1. LaRu2NiGa4 (space group R-3m), (10-10) surface, 6.0 Å film: HSE06 hybrid DFT WF 3.87 eV
2. Ca1 O8 P2 Sr2 (space group #166): r2SCAN0 calculated electronic band gap 8.63 eV
3. MnFe3Te4 (space group P-43m): WC (remark: not the ground state) magnetic moment 0.95 μB per atom
4. Ag3 Au12 Pd1 (space group #123), neutral Au on the Ag site (site 2 of 2), pure-element reservoirs, 32-atom supercell: r2SCAN meta-GGA formation enthalpy 0.22 eV
5. YSc2In2N5 (space group I4/mmm), (110) surface, 4.6 Å film: vdW-DF3-opt2 CBM depth below vacuum 3.92 eV
6. Sb2 Sn1 Sr2 (100) surface (space group #127), 16.4 Å thick layer: HSE06 hybrid DFT (remark: doubtful: it includes the strain energy of another functional's geometry) surface formation energy 0.32 J/m^2
7. LiTaCoAl (space group F-43m), (110) surface, 12.5 Å film: r2SCAN meta-GGA nearest-neighbor distance averaged over all atoms 2.488 Å, film thickness measured between the outermost atomic centers 13.15 Å, minimum interatomic distance 2.373 Å
8. Al8 In1 (100) surface (space group #139), 4.4 Å thick layer: MS1 density of states within about 0.2 eV of the Fermi energy 0.521 states/eV per atom
9. Bi1 Lu1 O4 (001) surface (space group #13), 5.4 Å thick layer: GGA-PBEsol surface formation energy 1.08 J/m^2
10. As1 B4 P2 Sb1 (space group #25), Ge substitutional on B (next to 2 P and 2 Sb), 1-in-16 replacement: HSE06 hybrid DFT calculated max. energy gap near E_F 0.619 eV, calculated HOMO-LUMO energy gap ΔE_HL 0.000 eV
11. Hg3Zn5S3Se5 (space group P3m1), Ag substituting for Hg (next to 4 S), 1 in 9: PBEsol+D3(BJ) calculated max. energy gap near E_F 0.215 eV, calculated HOMO-LUMO energy gap ΔE_HL 0.000 eV
12. Ca4 N1 Pd2 (100) surface (space group #139), 7.0 Å thick layer: HSE03 WF 2.75 eV